Q: What does HSE06 on r2SCAN geometries give for zinc-blende SiC (3C, F-43m) with 3.12% Cd substitution on the C sublattice (1.5×10²¹ dopants/cm³) (periodic dopants in charge state q = 0, undoped lattice parameters from r2SCAN, w/o SOC) (remark: not checked against measurements)?
A: The calculated average energy above EV of the second-lowest majority-spin defect band in the gap is 2.17 eV, the calculated E_min − E_VBM of the second-lowest majority-spin impurity band in the gap is 1.98 eV, the calculated top of the second-lowest in-gap impurity band (majority spin) vs. VBM is 2.36 eV, the occupation fraction of the 2nd-lowest majority-spin gap-state band is 100 %, the Cd-projected weight of the second-lowest majority-spin impurity band within the bandgap is 28 % and the contribution from atoms neighbouring the Cd impurity to the second-lowest-lying majority-spin defect band in the gap is 28 %.

Q: What does HSE06 on r2SCAN geometries give for 4H-SiC (space group P6₃mc) in which Be replaces 6.25% of the C atoms (3.0×10²¹ cm⁻³) (neutral dopant in a periodic supercell, quasi-cubic site with 4 Si neighbors, undoped r2SCAN lattice parameters, 3m site symmetry, without SOC) (remark: not checked against measurements; another form is close in energy, and other methods may prefer it; the valence band edge is ill-defined)?
A: The calculated average energy above EV of the second-lowest majority-spin defect band in the gap is 0.90 eV, the calculated E_min − E_VBM of the second-lowest majority-spin impurity band in the gap is 0.63 eV, the calculated top of the second-lowest in-gap impurity band (majority spin) vs. VBM is 2.64 eV, the occupation fraction of the 2nd-lowest majority-spin gap-state band is 89 %, the Be-projected weight of the second-lowest majority-spin impurity band within the bandgap is 29 % and the contribution from atoms neighbouring the Be impurity to the second-lowest-lying majority-spin defect band in the gap is 31 %.

Q: What does r²SCAN give for substitutionally Ta-doped Zn₂SnO₄ (P₄₁₂₂) (6.25% of Zn sites, 1.5×10²¹ cm⁻³) (r2SCAN cell dimensions of the dopant-free crystal, periodic neutral dopants on 6-coordinate sites with O ligands, local point group 1, spin-orbit effects excluded) (remark: not checked against measurements; its carriers are neither clearly free nor bound)?
A: The calculated average energy above EV of the second-lowest majority-spin defect band in the gap is 1.71 eV, the calculated E_min − E_VBM of the second-lowest majority-spin impurity band in the gap is 1.34 eV, the calculated top of the second-lowest in-gap impurity band (majority spin) vs. VBM is 1.81 eV, the occupation fraction of the 2nd-lowest majority-spin gap-state band is 100 %, the Ta-projected weight of the second-lowest majority-spin impurity band within the bandgap is 8 % and the contribution from atoms neighbouring the Ta impurity to the second-lowest-lying majority-spin defect band in the gap is 32 %.

Task: estimate the LAK on r2SCAN+rVV10 geometries result for HfS₂ (P-3m1) with 4.17% of the Hf sites occupied by Nb (6.2×10²⁰ cm⁻³) (bulk layered crystal, periodic array of neutral dopants, at the undoped r2SCAN+rVV10 lattice, site symmetry 2/m, no spin-orbit coupling) (remark: not checked against measurements; another form is close in energy, and other methods may prefer it).
Answer: calculated average energy above EV of the second-lowest majority-spin defect band in the gap 1.39 eV, calculated E_min − E_VBM of the second-lowest majority-spin impurity band in the gap 1.31 eV, calculated top of the second-lowest in-gap impurity band (majority spin) vs. VBM 1.43 eV, occupation fraction of the 2nd-lowest majority-spin gap-state band 0.0 %, Nb-projected weight of the second-lowest majority-spin impurity band within the bandgap 56 % and contribution from atoms neighbouring the Nb impurity to the second-lowest-lying majority-spin defect band in the gap 14 %

Q: What does LAK on r2SCAN geometries give for β-Ga2O3 (C2/m) with Re on 8.33% of the Ga sites (3.2×10²¹ cm⁻³) (periodic array of neutral dopants, site beside 6 O, at the undoped r2SCAN lattice, no spin-orbit coupling) (remark: not checked against measurements; dopant states pin the Fermi level, so the carrier count is an estimate)?
A: The calculated average energy above EV of the second-lowest majority-spin defect band in the gap is 2.95 eV, the calculated E_min − E_VBM of the second-lowest majority-spin impurity band in the gap is 2.79 eV, the calculated top of the second-lowest in-gap impurity band (majority spin) vs. VBM is 3.07 eV, the occupation fraction of the 2nd-lowest majority-spin gap-state band is 100 %, the Re-projected weight of the second-lowest majority-spin impurity band within the bandgap is 83 % and the contribution from atoms neighbouring the Re impurity to the second-lowest-lying majority-spin defect band in the gap is 9 %.

Task: estimate the r²SCAN result for Te-substituted AlN (P63mc, N-site dopant fraction 2.78%, dopant concentration 1.3×10²¹ cm⁻³) (neutral-dopant supercell, cell held at the pristine r2SCAN lattice, mirror-only site symmetry, spin-orbit coupling omitted) (remark: not checked against measurements; the valence band edge is ill-defined).
Answer: calculated average energy above EV of the second-lowest majority-spin defect band in the gap 3.70 eV, calculated E_min − E_VBM of the second-lowest majority-spin impurity band in the gap 3.53 eV, calculated top of the second-lowest in-gap impurity band (majority spin) vs. VBM 3.77 eV, occupation fraction of the 2nd-lowest majority-spin gap-state band 100 %, Te-projected weight of the second-lowest majority-spin impurity band within the bandgap 0.0 % and contribution from atoms neighbouring the Te impurity to the second-lowest-lying majority-spin defect band in the gap 24 %